DFT results

PdAu3 [P63/mmc]; DFT (r2SCAN); lattice constant a: 5.728 Å; lattice constant c: 4.746 Å; density: 17.18 g/cm³; mean distance to the nearest neighbour: 2.847 Å; shortest distance between two atoms: 2.841 Å
Li2O4S [Cmcm], neutral missing O atom (V(O)) (3-fold site), simulation box of 42 atoms; hybrid DFT (HSE06) (remark: doubtful: a label or description may not fit the structure that was computed); mean outward shift of the defect site's first shell of neighbours: -0.091 Å
LiNbO3-type O3TiZn [R3c], Mn-for-Ti substitution (Mn(Ti)), 1-in-8 replacement; hybrid DFT (HSE06); substitution energy: 5.00 eV
LaBiRu2O6 [Imm2]; DFT (r2SCAN); lattice constant a: 5.513 Å; lattice constant b: 7.923 Å; lattice constant c: 5.682 Å
GaAlB2P4 [Cm], (010) surface, 7.0 Å film; DFT (r2SCAN); calculated band gap: 0.95 eV
B3N6NaSr4 [Im-3m], neutral missing Sr atom (V(Sr)), simulation box of 28 atoms; DFT-PBEsol (remark: doubtful: the moment doesn't fit the electron count, so bands are partly filled on this k-mesh); net spin moment of the cell: 1.777 μB; largest spin moment on one atom: 0.092 μB
O8SiTi2Zr [Cmmm], neutral Si-on-Zr antisite defect (Si(Zr)), 48-atom simulation cell, with respect to the elemental phases; MACE-MPA-0+D3(BJ) (machine-learned potential); formation energy: 2.26 eV
AuBaSn [P63/mmc], (11-20) slab, 9.4 Å thick; DFT-PBEsol; surface energy: 0.72 J/m²
211 MAX phase AlCNb2, Mo-for-Al substitution (Mo(Al)), 1-in-8 replacement; SevenNet-l3i5 (machine-learned potential); substitution energy: 1.72 eV
AcBrO [P4/nmm], (100) slab, 4.3 Å thick; HSE12; calculated smallest direct gap: 5.748 eV
AlPd3 [P4/mbm], neutral missing Pd atom (V(Pd)) (13-fold site), simulation box of 32 atoms; DFT (r2SCAN); mean outward shift of the defect site's first shell of neighbours: -0.046 Å; largest shift of a host atom: 0.122 Å
Ba3O5Si [I4/mcm], Bi-for-Ba substitution (Bi(Ba)) (10-fold site), 1-in-12 replacement; DFT (r2SCAN); substitution energy: 5.67 eV
Ge2H3In3SnSr3 [R3]; DFT-PBEsol; longitudinal speed of sound in a polycrystal: 3.940 km/s; transverse speed of sound in a polycrystal: 2.381 km/s; elastic Debye temperature: 279.9 K
Mg2Sn5 [P4/mbm], (100) slab, 15.6 Å thick; hybrid DFT (HSE06); calculated band gap: 0.00 eV
Co5NbTi4 [P4/mmm], (110) slab, 8.2 Å thick; DFT-PBEsol; surface energy: 2.08 J/m²
Cu2Fe4Pt3 [C2/m]; PET-OMat-S (machine-learned potential); formation energy: -0.11 eV per atom
Ag2CdGeS4 [I-4]; hybrid DFT (HSE06); formation energy: -0.44 eV per atom
LiSrP [P63/mmc], (11-20) surface, 4.3 Å film; GW (G0W0@r2SCAN); calculated band gap: 1.63 eV
Pd9AuSn2 [P4/mmm]; mTASK; density of states within about 0.4 eV of the Fermi level: 0.697 states/eV per atom
PtSi2 [Pnnm], (001) slab, 12.5 Å thick; HSE12+SOC; calculated band gap: 0.00 eV
ClIRb [P-1], Ba-for-Rb substitution (Ba(Rb)), 1-in-10 replacement; r2SCAN+D3(BJ)-ATM; net spin moment of the cell: 1 μB; largest spin moment on one atom: 0.418 μB
AcAlS3 [C2/m], As-for-S substitution (As(S)) (next to 2 Al), 1-in-18 replacement; TASK; net spin moment of the cell: 0.995 μB; largest spin moment on one atom: 0.335 μB
NaHgBiF6 [P3]; hybrid DFT (HSE06); calculated widest gap near the Fermi level: 4.689 eV; calculated gap between filled and empty levels: 4.689 eV
Ba2BiSbO6 [C2/m]; r2SCAN+rVV10; calculated widest gap near the Fermi level: 2.284 eV; calculated gap between filled and empty levels: 2.284 eV